We ran scalar-relativistic CCSD(T) on a free pair of neutral helium and tungsten atoms (state: lowest found, energy reference: free atoms) (remark: not checked against measurements; lacks spin-orbit coupling, which matters here) and found that its interaction energy (1.2 Å apart) is 8.217 eV, its interaction energy (1.3 Å apart) is 5.177 eV, its interaction energy (1.4 Å apart) is 3.317 eV, its interaction energy (1.5 Å apart) is 2.207 eV, its interaction energy (1.6 Å apart) is 1.563 eV and its interaction energy (1.8 Å apart) is 0.991 eV.

We ran scalar-relativistic MP2 on a free pair of neutral sodium and rhodium atoms (state: lowest found, energy reference: free atoms) (remark: not checked against measurements) and found that its interaction energy (0.7 Å apart) is 320.2 eV, its interaction energy (0.8 Å apart) is 199.1 eV, its interaction energy (0.9 Å apart) is 127.1 eV, its interaction energy (1 Å apart) is 80.73 eV, its interaction energy (1.1 Å apart) is 50.69 eV and its interaction energy (1.2 Å apart) is 31.56 eV.

When a free pair of neutral tin and lead atoms (state: lowest found, energy reference: free atoms) is calculated with scalar-relativistic MP2 (remark: not checked against measurements), the interaction energy (0.9 Å apart) is 563.3 eV, the interaction energy (1 Å apart) is 357.4 eV and the interaction energy (1.1 Å apart) is 227.3 eV.

We ran scalar-relativistic r2SCAN on a free pair of neutral hydrogen and argon atoms (state: lowest found, energy reference: free atoms) (remark: not checked against measurements) and found that its interaction energy (2 Å apart) is 0.308 eV, its interaction energy (2.2 Å apart) is 0.156 eV, its interaction energy (2.4 Å apart) is 0.073 eV and its interaction energy (2.6 Å apart) is 0.029 eV.

We ran scalar-relativistic ωB97M-V on a free pair of neutral helium and rhenium atoms (state: lowest found, energy reference: free atoms) (remark: not checked against measurements) and found that its interaction energy (0.1 Å apart) is 9245.7 eV, its interaction energy (0.125 Å apart) is 6319.1 eV, its interaction energy (0.15 Å apart) is 4514.4 eV, its interaction energy (0.2 Å apart) is 2501.3 eV, its interaction energy (0.25 Å apart) is 1518.4 eV and its interaction energy (0.3 Å apart) is 992.6 eV.

We ran scalar-relativistic ωB97M-V on an isolated system of two neutral cobalt atoms (state: lowest found, energy reference: free atoms) (remark: not checked against measurements) and found that its interaction energy (1.2 Å apart) is 23.21 eV, its interaction energy (1.3 Å apart) is 13.89 eV, its interaction energy (1.4 Å apart) is 8.635 eV, its interaction energy (1.5 Å apart) is 5.038 eV, its interaction energy (1.6 Å apart) is 2.976 eV and its interaction energy (1.8 Å apart) is 0.806 eV.

When a free pair of neutral rhodium and tantalum atoms (state: lowest found, energy reference: free atoms) is calculated with scalar-relativistic CCSD(T) (remark: not checked against measurements; lacks spin-orbit coupling, which matters here; less sure, as one determinant describes the pair poorly), the interaction energy (1.1 Å apart) is 130.3 eV.

When a free pair of neutral lithium and strontium atoms (state: lowest found, energy reference: free atoms) is calculated with scalar-relativistic Hartree-Fock (remark: not checked against measurements), the interaction energy (0.1 Å apart) is 7943.7 eV, the interaction energy (0.125 Å apart) is 5507.3 eV, the interaction energy (0.15 Å apart) is 3987.8 eV, the interaction energy (0.2 Å apart) is 2301.7 eV, the interaction energy (0.25 Å apart) is 1474.6 eV and the interaction energy (0.3 Å apart) is 1021.1 eV.

When a free pair of neutral vanadium and germanium atoms (state: lowest found, energy reference: free atoms) is calculated with scalar-relativistic ωB97M-V (remark: not checked against measurements), the interaction energy (0.6 Å apart) is 668.5 eV, the interaction energy (0.7 Å apart) is 397.4 eV, the interaction energy (0.8 Å apart) is 250.0 eV, the interaction energy (0.9 Å apart) is 159.2 eV, the interaction energy (1 Å apart) is 101.0 eV and the interaction energy (1.1 Å apart) is 63.89 eV.

When a free pair of neutral hydrogen and lanthanum atoms (state: lowest found, energy reference: free atoms) is calculated with scalar-relativistic MP2 (remark: not checked against measurements; less sure, as one determinant describes the pair poorly), the interaction energy (0.1 Å apart) is 3817.5 eV and the interaction energy (0.125 Å apart) is 2651.7 eV.

We ran scalar-relativistic CCSD(T) on a free pair of neutral beryllium and cobalt atoms (state: lowest found, energy reference: free atoms) (remark: not checked against measurements) and found that its interaction energy (0.35 Å apart) is 623.4 eV, its interaction energy (0.4 Å apart) is 441.5 eV, its interaction energy (0.45 Å apart) is 323.0 eV, its interaction energy (0.5 Å apart) is 240.7 eV, its interaction energy (0.6 Å apart) is 135.1 eV and its interaction energy (0.7 Å apart) is 75.73 eV.

We ran scalar-relativistic r2SCAN on a free pair of neutral silicon and calcium atoms (state: lowest found, energy reference: free atoms) (remark: not checked against measurements) and found that its interaction energy (0.45 Å apart) is 896.2 eV, its interaction energy (0.5 Å apart) is 666.6 eV, its interaction energy (0.6 Å apart) is 398.7 eV, its interaction energy (0.7 Å apart) is 260.2 eV, its interaction energy (0.8 Å apart) is 178.7 eV and its interaction energy (0.9 Å apart) is 121.5 eV.

When a free pair of neutral tantalum and thallium atoms (state: lowest found, energy reference: free atoms) is calculated with scalar-relativistic PBE0 (remark: not checked against measurements), the interaction energy (1 Å apart) is 332.3 eV and the interaction energy (1.1 Å apart) is 211.5 eV.

We ran scalar-relativistic Hartree-Fock on a free pair of neutral helium and lutetium atoms (state: lowest found, energy reference: free atoms) (remark: not checked against measurements) and found that its interaction energy (2.4 Å apart) is 0.301 eV, its interaction energy (2.6 Å apart) is 0.210 eV, its interaction energy (2.8 Å apart) is 0.142 eV, its interaction energy (3 Å apart) is 0.092 eV and its interaction energy (3.25 Å apart) is 0.048 eV.

We ran scalar-relativistic ωB97M-V on a free pair of neutral hydrogen and gold atoms (state: lowest found, energy reference: free atoms) (remark: not checked against measurements) and found that its interaction energy (0.3 Å apart) is 525.1 eV, its interaction energy (0.35 Å apart) is 361.5 eV, its interaction energy (0.4 Å apart) is 255.3 eV, its interaction energy (0.45 Å apart) is 183.0 eV, its interaction energy (0.5 Å apart) is 132.7 eV and its interaction energy (0.6 Å apart) is 71.52 eV.

We ran scalar-relativistic PBE0 on an isolated system of two neutral platinum atoms (state: lowest found, energy reference: free atoms) (remark: not checked against measurements; lacks spin-orbit coupling, which matters here) and found that its interaction energy (2 Å apart) is -1.172 eV and its interaction energy (2.2 Å apart) is -2.751 eV.

We ran scalar-relativistic ωB97M-V on a free pair of neutral strontium and iridium atoms (state: lowest found, energy reference: free atoms) (remark: not checked against measurements) and found that its interaction energy (0.35 Å apart) is 9906.7 eV, its interaction energy (0.4 Å apart) is 6818.7 eV, its interaction energy (0.45 Å apart) is 4795.8 eV, its interaction energy (0.5 Å apart) is 3397.1 eV, its interaction energy (0.6 Å apart) is 1804.2 eV and its interaction energy (0.7 Å apart) is 1038.6 eV.

When a free pair of neutral argon and cadmium atoms (state: lowest found, energy reference: free atoms) is calculated with scalar-relativistic LDA (remark: not checked against measurements), the interaction energy (1.3 Å apart) is 40.19 eV, the interaction energy (1.4 Å apart) is 27.57 eV, the interaction energy (1.5 Å apart) is 18.95 eV, the interaction energy (1.6 Å apart) is 13.06 eV, the interaction energy (1.8 Å apart) is 6.315 eV and the interaction energy (2 Å apart) is 3.125 eV.

When a free pair of neutral chromium and copper atoms (state: lowest found, energy reference: free atoms) is calculated with scalar-relativistic Hartree-Fock (remark: not checked against measurements), the interaction energy (1.2 Å apart) is 33.97 eV, the interaction energy (1.3 Å apart) is 22.64 eV, the interaction energy (1.4 Å apart) is 15.55 eV, the interaction energy (1.5 Å apart) is 10.80 eV, the interaction energy (1.6 Å apart) is 7.346 eV and the interaction energy (1.8 Å apart) is 3.402 eV.

When an isolated pair of neutral Tc and I atoms (lowest electronic state found, relative to the separate atoms) is calculated with scalar-relativistic LDA (remark: not checked against measurements), the interaction energy (2.4 Å apart) is -3.720 eV.

When a free pair of neutral fluorine and selenium atoms (state: lowest found, energy reference: free atoms) is calculated with scalar-relativistic Hartree-Fock (remark: not checked against measurements), the interaction energy (0.45 Å apart) is 850.4 eV, the interaction energy (0.5 Å apart) is 626.2 eV, the interaction energy (0.6 Å apart) is 363.7 eV, the interaction energy (0.7 Å apart) is 219.6 eV, the interaction energy (0.8 Å apart) is 128.5 eV and the interaction energy (0.9 Å apart) is 73.12 eV.

We ran scalar-relativistic Hartree-Fock on an isolated pair of neutral In and Hg atoms (lowest electronic state found, relative to the separate atoms) (remark: not checked against measurements) and found that its interaction energy (2.6 Å apart) is 0.658 eV and its interaction energy (2.8 Å apart) is 0.331 eV.

We ran scalar-relativistic MP2 on a free pair of neutral silver and lead atoms (state: lowest found, energy reference: free atoms) (remark: not checked against measurements; lacks spin-orbit coupling, which matters here) and found that its interaction energy (2 Å apart) is 2.133 eV, its interaction energy (2.2 Å apart) is -0.443 eV and its interaction energy (2.4 Å apart) is -1.397 eV.

We ran scalar-relativistic LDA on a free pair of neutral silicon and molybdenum atoms (state: lowest found, energy reference: free atoms) (remark: not checked against measurements) and found that its interaction energy (1.1 Å apart) is 63.86 eV, its interaction energy (1.2 Å apart) is 39.81 eV, its interaction energy (1.3 Å apart) is 24.20 eV, its interaction energy (1.4 Å apart) is 14.21 eV, its interaction energy (1.5 Å apart) is 7.732 eV and its interaction energy (1.6 Å apart) is 3.391 eV.

We ran scalar-relativistic PBE0 on a free pair of neutral magnesium and silver atoms (state: lowest found, energy reference: free atoms) (remark: not checked against measurements) and found that its interaction energy (1.1 Å apart) is 62.61 eV, its interaction energy (1.2 Å apart) is 39.84 eV, its interaction energy (1.3 Å apart) is 25.62 eV, its interaction energy (1.4 Å apart) is 16.62 eV, its interaction energy (1.5 Å apart) is 10.81 eV and its interaction energy (1.6 Å apart) is 6.987 eV.

We ran scalar-relativistic CCSD(T) on an isolated pair of neutral Mg atoms (lowest electronic state found, relative to the separate atoms) (remark: not checked against measurements) and found that its interaction energy (0.1 Å apart) is 10774.6 eV, its interaction energy (0.125 Å apart) is 7570.1 eV, its interaction energy (0.15 Å apart) is 5599.9 eV, its interaction energy (0.2 Å apart) is 3349.5 eV, its interaction energy (0.25 Å apart) is 2127.7 eV and its interaction energy (0.3 Å apart) is 1409.8 eV.

When an isolated pair of neutral Ni and Nb atoms (lowest electronic state found, relative to the separate atoms) is calculated with scalar-relativistic CCSD(T) (remark: not checked against measurements), the interaction energy (1.6 Å apart) is 2.404 eV and the interaction energy (1.8 Å apart) is -0.023 eV.

When a free pair of neutral arsenic and tellurium atoms (state: lowest found, energy reference: free atoms) is calculated with scalar-relativistic LDA (remark: not checked against measurements), the interaction energy (1.4 Å apart) is 33.53 eV, the interaction energy (1.5 Å apart) is 20.73 eV, the interaction energy (1.6 Å apart) is 11.92 eV, the interaction energy (1.8 Å apart) is 1.859 eV, the interaction energy (2 Å apart) is -2.482 eV and the interaction energy (2.2 Å apart) is -4.003 eV.

We ran scalar-relativistic CCSD(T) on a free pair of neutral krypton and tantalum atoms (state: lowest found, energy reference: free atoms) (remark: not checked against measurements) and found that its interaction energy (0.6 Å apart) is 1625.1 eV, its interaction energy (0.7 Å apart) is 911.5 eV, its interaction energy (0.8 Å apart) is 547.1 eV, its interaction energy (0.9 Å apart) is 342.2 eV and its interaction energy (1 Å apart) is 219.6 eV.

We ran scalar-relativistic LDA on a free pair of neutral oxygen and rhodium atoms (state: lowest found, energy reference: free atoms) (remark: not checked against measurements) and found that its interaction energy (0.15 Å apart) is 11739.5 eV, its interaction energy (0.2 Å apart) is 6851.8 eV, its interaction energy (0.25 Å apart) is 4266.5 eV, its interaction energy (0.3 Å apart) is 2775.5 eV, its interaction energy (0.35 Å apart) is 1885.7 eV and its interaction energy (0.4 Å apart) is 1333.4 eV.

When an isolated pair of neutral Na and Ca atoms (lowest electronic state found, relative to the separate atoms) is calculated with scalar-relativistic MP2 (remark: not checked against measurements), the interaction energy (0.9 Å apart) is 88.91 eV, the interaction energy (1 Å apart) is 63.56 eV, the interaction energy (1.1 Å apart) is 45.15 eV, the interaction energy (1.2 Å apart) is 31.63 eV, the interaction energy (1.3 Å apart) is 22.24 eV and the interaction energy (1.4 Å apart) is 15.89 eV.

When a free pair of neutral iodine and osmium atoms (state: lowest found, energy reference: free atoms) is calculated with scalar-relativistic LDA (remark: not checked against measurements; lacks spin-orbit coupling, which matters here), the interaction energy (2 Å apart) is -0.906 eV, the interaction energy (2.2 Å apart) is -3.123 eV and the interaction energy (2.4 Å apart) is -3.582 eV.